Calculated properties

| Formula | Symmetry | Case | Method | Result | expt. |
|---|---|---|---|---|---|
| Pt3RhAl4 | Im-3m | - | r²SCAN | density of states within about 0.4 eV of the Fermi level 0.431 states/eV per atom | - |
| HfTaNb2S8 | - | nanosheet | HSE06 | density of states within about 0.4 eV of the Fermi level 0.291 states/eV per atom | - |
| Ta2TiSi3C6 | P3m1 | - | AM05 | density of states within about 0.4 eV of the Fermi level 0.310 states/eV per atom | - |
| YCuIn5 | P4/mmm | - | PBEsol | density of states within about 0.4 eV of the Fermi level 0.431 states/eV per atom | - |
| ditantalum silicide (Ta2Si) | I4/mcm | Zn_Ta, on 1 of 16 sublattice sites | r2SCAN+SOC | density of states within about 0.4 eV of the Fermi level 0.476 states/eV per atom | - |
| LaNi2GeSb | P4/nmm | - | r²SCAN | density of states within about 0.4 eV of the Fermi level 0.492 states/eV per atom | - |
| Fe5Si3 | Im-3m | - | PBEsol | density of states within about 0.4 eV of the Fermi level 0.629 states/eV per atom; spin polarisation near the Fermi level 24.98 %; largest spin moment on one atom 2.399 μB; magnetocrystalline anisotropy (positive for an easy axis) 0.000 meV/atom; magnetocrystalline anisotropy per volume (positive for an easy axis) 0.000 MJ/m³; orbital moment of the most magnetic element 0.001 μB | Fe5Si3 (D8_8 (Mn5Si3 type), P63/mcm): ordered moment 1.05 μB (for Fe, 0 K, 4d site) |
| 1T-HfTe2 | P-3m1 | Br substituting for Te, 1 in 18 | rVV10 | density of states within about 0.4 eV of the Fermi level 0.316 states/eV per atom | - |